compound; system; functional; remark; initial-state Zn 1s binding-energy shift (relative to its element's mean in the defect-free film) [eV]; initial-state Zn 1s binding-energy shift (relative to the same atom without the defect) [eV]
a-GaZnO (Ga:Zn = 2:1); "Zn atom (bonded to 5 O; 3.57 Å from the defect) at interstitial H (charge -1; as H on metal; nearest metals Ga at 1.5 Å, Ga at 2.5 Å, Ga at 2.8 Å, Ga at 3.0 Å and Ga at 3.1 Å)"; r²SCAN; "not checked against measurements; a learned potential made the glass; usually not the lowest form at this charge; without the cell's charged background, about 0.2 eV higher per unit of positive charge; with the core hole its sign may differ"; 0.54; 0.08
InGaZnO4 (amorphous, low density, 4.75 g/cm³); "Zn atom (bonded to 4 O; 3.28 Å from the defect) at an O vacancy holding two H (charge 0; as two H on metals; the missing O was bonded to 2 In, 1 Ga and 1 Zn; nearest metals In at 2.0 Å, Ga at 2.3 Å, Zn at 2.6 Å, In at 2.6 Å and Zn at 3.5 Å)"; r²SCAN; "not checked against measurements; a learned potential made the glass; includes a lasting rearrangement of the glass; with the core hole its sign may differ"; 0.48; 0.12
a-GaZnO (Ga:Zn = 1:2); "Zn atom (bonded to 4 O; 3.61 Å from the defect) at an O vacancy (charge 0; the missing O was bonded to 1 Ga and 3 Zn; nearest metals Ga at 1.4 Å, Zn at 2.0 Å, Zn at 2.4 Å, Zn at 2.5 Å and Ga at 3.4 Å)"; r²SCAN; "not checked against measurements; a learned potential made the glass; includes a lasting rearrangement of the glass; with the core hole its sign may differ"; 0.12; -0.18
a-GaZnO (Ga:Zn = 1:1); "Zn atom (bonded to 4 O; 3.78 Å from the defect) at interstitial H (charge -1; as H on metal; nearest metals Zn at 1.6 Å, Zn at 1.8 Å, Ga at 3.1 Å, Ga at 3.2 Å and Zn at 3.3 Å)"; r²SCAN; "not checked against measurements; a learned potential made the glass; usually not the lowest form at this charge; without the cell's charged background, about 0.2 eV higher per unit of positive charge; with the core hole its sign may differ"; -0.70; 0.05
a-InZnO (In:Zn = 1:5); "Zn atom (bonded to 4 O; 3.79 Å from the defect) at interstitial H (charge +1; as a hydroxyl; nearest metals Zn at 2.3 Å, Zn at 2.4 Å, In at 2.5 Å, In at 2.7 Å and Zn at 2.9 Å)"; r²SCAN; "not checked against measurements; a learned potential made the glass; without the cell's charged background, about 0.2 eV higher per unit of positive charge; with the core hole its sign may differ"; 0.52; 0.04
amorphous In-Ga-Zn-O (In:Ga:Zn = 5:1:6); "Zn atom (bonded to 4 O; 2.62 Å from the defect) at an O vacancy with one H 3.3 Å away (charge -1; as H on metal; the missing O was bonded to 2 In and 2 Zn; the metals nearest to the vacant site are In at 1.6 Å, Zn at 1.8 Å, Zn at 2.0 Å, Zn at 2.3 Å and Zn at 3.6 Å)"; r²SCAN; "not checked against measurements; a learned potential made the glass; it may ionize in a larger cell; metals trap two of the electrons, and in HSE06 such forms are almost never as stable as charge +1; without the cell's charged background, about 0.2 eV higher per unit of positive charge; with the core hole its sign may differ"; -0.16; -0.13
amorphous In-Ga-Zn-O (In:Ga:Zn = 1:1:2); "Zn atom (bonded to 4 O; to 3 O without the defect; 3.61 Å from the defect) at an O vacancy with one H 3.7 Å away (charge -1; as H on metal; the missing O was bonded to 2 Ga and 1 Zn; the metals nearest to the vacant site are Zn at 1.4 Å, In at 1.9 Å, Zn at 2.3 Å, Ga at 3.0 Å and Zn at 3.3 Å)"; r²SCAN; "not checked against measurements; a learned potential made the glass; metals trap two of the electrons, and in HSE06 such forms are almost never as stable as charge +1; without the cell's charged background, about 0.2 eV higher per unit of positive charge; with the core hole its sign may differ"; -0.04; -0.60
a-InZnO (In:Zn = 1:3); "Zn atom (bonded to 4 O; 3.07 Å from the defect) at an O vacancy with one H 3.4 Å away (charge -1; as H on metal; the missing O was bonded to 3 In and 1 Zn; the metals nearest to the vacant site are In at 1.7 Å, Zn at 2.0 Å, Zn at 2.2 Å, Zn at 2.7 Å and Zn at 3.0 Å)"; r²SCAN; "not checked against measurements; a learned potential made the glass; it may ionize in a larger cell; metals trap two of the electrons, and in HSE06 such forms are almost never as stable as charge +1; without the cell's charged background, about 0.2 eV higher per unit of positive charge; with the core hole its sign may differ"; -0.06; -0.20
amorphous Ga-Zn oxide (Ga:Zn = 1:5); "Zn atom (bonded to 3 O and 1 H; to 4 O without the defect; 1.72 Å from the defect) at an O vacancy holding one H (charge -1; as H on metal; the missing O was bonded to 2 Ga and 1 Zn; nearest metals Ga at 1.4 Å, Ga at 1.6 Å, Zn at 1.7 Å, Zn at 3.2 Å and Zn at 3.3 Å)"; r²SCAN; "not checked against measurements; a learned potential made the glass; it may ionize in a larger cell; metals trap two of the electrons, and in HSE06 such forms are almost never as stable as charge +1; without the cell's charged background, about 0.2 eV higher per unit of positive charge; with the core hole its sign may differ"; 0.34; 0.49
amorphous In-Ga-Zn-O (In:Ga:Zn = 1:2:1); "Zn atom (bonded to 3 O and 1 H; to 4 O without the defect; 1.77 Å from the defect) at interstitial H (charge -1; as H on metal; nearest metals Zn at 1.6 Å, Zn at 1.8 Å, Zn at 2.9 Å, In at 3.3 Å and Ga at 3.5 Å)"; r²SCAN; "not checked against measurements; a learned potential made the glass; usually not the lowest form at this charge; includes a lasting rearrangement of the glass; without the cell's charged background, about 0.2 eV higher per unit of positive charge; with the core hole its sign may differ"; 0.15; 0.52
a-InZnO (In:Zn = 1:2); "Zn atom (bonded to 4 O; 3.23 Å from the defect) at interstitial H (charge -1; as a hydroxyl; nearest metals Zn at 2.5 Å, Zn at 2.5 Å, In at 2.7 Å, In at 2.9 Å and Zn at 3.0 Å)"; r²SCAN; "not checked against measurements; a learned potential made the glass; it may ionize in a larger cell; metals trap two of the electrons, and in HSE06 such forms are almost never as stable as charge +1; includes a lasting rearrangement of the glass; without the cell's charged background, about 0.2 eV higher per unit of positive charge; with the core hole its sign may differ"; -0.28; -0.25
amorphous In-Ga-Zn oxide (In:Ga:Zn = 3:1:1); "Zn atom (bonded to 4 O; 2.24 Å from the defect) at an O vacancy holding one H (charge -1; as H on metal; the missing O was bonded to 2 In and 2 Zn; nearest metals Zn at 1.7 Å, In at 1.9 Å, Zn at 2.2 Å, In at 2.4 Å and Zn at 3.3 Å)"; r²SCAN; "not checked against measurements; a learned potential made the glass; it may ionize in a larger cell; metals trap two of the electrons, and in HSE06 such forms are almost never as stable as charge +1; without the cell's charged background, about 0.2 eV higher per unit of positive charge; with the core hole its sign may differ"; 0.23; -0.10
amorphous In-Zn oxide (In:Zn = 2:1); "Zn atom (neighbours O at 1.97, 1.99, 2.05, 2.09 and 2.43 Å; nearest metal In at 2.91 Å; 3.1 Å from the defect) at an O vacancy (charge +2; the missing O was bonded to 2 In and 1 Zn; nearest metals Zn at 1.5 Å, In at 2.1 Å, Zn at 2.7 Å, In at 2.9 Å and Zn at 3.1 Å)"; r²SCAN; "not checked against measurements; a learned potential made the glass; without the cell's charged background, about 0.2 eV higher per unit of positive charge; with the core hole its sign may differ"; -0.27; -0.43
amorphous In-Ga-Zn oxide (In:Ga:Zn = 1:3:6); "Zn atom (bonded to 4 O; 2.43 Å from the defect) at an O vacancy (charge +2; the missing O was bonded to 1 Ga and 2 Zn; nearest metals Zn at 2.3 Å, Zn at 2.4 Å, Zn at 2.9 Å, Ga at 3.0 Å and Ga at 3.1 Å)"; r²SCAN; "not checked against measurements; a learned potential made the glass; includes a lasting rearrangement of the glass; without the cell's charged background, about 0.2 eV higher per unit of positive charge; with the core hole its sign may differ"; 0.57; 0.12
amorphous In-Zn oxide (In:Zn = 1:1); "Zn atom (bonded to 5 O; 3.56 Å from the defect) at an O vacancy with one H 4.2 Å away (charge +1; as H on metal; the missing O was bonded to 3 In and 1 Zn; the metals nearest to the vacant site are In at 2.0 Å, In at 2.3 Å, In at 2.5 Å, Zn at 2.6 Å and Zn at 2.6 Å)"; r²SCAN; "not checked against measurements; a learned potential made the glass; without the cell's charged background, about 0.2 eV higher per unit of positive charge; with the core hole its sign may differ"; -0.16; 0.10
amorphous In-Ga-Zn oxide (In:Ga:Zn = 2:3:1); "Zn atom (bonded to 4 O; 3.20 Å from the defect) at an O vacancy with one H 2.5 Å away (charge -1; as H on metal; the missing O was bonded to 2 Ga and 1 Zn; the metals nearest to the vacant site are Ga at 1.4 Å, Zn at 1.6 Å, Ga at 2.9 Å, Ga at 3.4 Å and Zn at 3.4 Å)"; r²SCAN; "not checked against measurements; a learned potential made the glass; metals trap two of the electrons, and in HSE06 such forms are almost never as stable as charge +1; without the cell's charged background, about 0.2 eV higher per unit of positive charge; with the core hole its sign may differ"; 0.66; 0.45